Simulation summary

crystal  space group  system  method  remark  result
VTe$_{2}$  P$\bar{6}$m2  -  HSE06+D3(BJ)  -  maximum local spin moment 1.820 Bohr magnetons
Ru$_{8}$Al$_{15}$Sb  C2  -  GAM  doubtful  maximum local spin moment 0.081 Bohr magnetons
TiMnCrO6  P312  -  MS2  not the ground state  maximum local spin moment 2.633 Bohr magnetons
NiTeO  P4/nmm  Al substitutional on Ni (AlNi), 1 in every 8 substituted  HSE06  -  maximum local spin moment 1.575 Bohr magnetons
Cs$_{4}$IrO$_{4}$  C2/m  -  HSE06  doubtful: the run may have ended in a false, metastable or unconverged electronic or spin state  maximum local spin moment 0.492 Bohr magnetons
Ca2Ta2O7  C2/m  Mo substituting for Ta, 1 in 6  r2SCAN  doubtful: two programs disagree under PBEsol  maximum local spin moment 0.511 Bohr magnetons
CsCuF3  P4/mbm  (100) surface, 12.9 Å film  HSE06  -  maximum local spin moment 0.828 Bohr magnetons
Ba$_{2}$CrNbO$_{6}$  Fm$\bar{3}$m  -  r2SCAN  not the ground state  maximum local spin moment 2.536 Bohr magnetons
langasite-type Pb$_{3}$Mn$_{3}$P$_{2}$TeO$_{14}$  -  -  r2SCAN+rVV10  not the ground state  maximum local spin moment 4.233 Bohr magnetons
K3HWOS4  Pmn21  I substituting for S (site 2 of 3), 1 in 16  r2SCAN  doubtful: two programs disagree under PBEsol  maximum local spin moment 0.288 Bohr magnetons
InGa5S6  P3m1  Zn substituting for In, 1 in 4  r2SCAN+D3(BJ)  -  maximum local spin moment 0.086 Bohr magnetons
hexagonal GdPdAl  -  (10$\bar{1}$0)-oriented surface, t$_{film}$ = 6.2 Å  PBEsol+SOC  -  maximum local spin moment 6.756 Bohr magnetons; magnitude of the largest atomic orbital magnetic moment 0.203 Bohr magnetons